Calculations on SnBi3 (space group Pmm2) with HSEsol (remark: without LO-TO splitting) yield a highest optical phonon frequency at Γ of 104 cm-1.